Computed values

NV⁻ center in 3C-SiC under (+0.75, +0.75, +2)% strain by r2SCAN with broken-symmetry determinants → energy of the singlet state above the triplet 0.20 eV